DFT results

rev-vdW-DF2 run on SiHCl3 adsorbed on Ni/Si-terminated NiSi(111) precovered with 1.9 Me-amd per nm², 1.54 nm² cell, Me-amd: N,N'-dimethylacetamidinate finished: longest Cl-Si bond length in the adsorbate = 2.06 Å, Si–H bond length in the adsorbate = 1.48 Å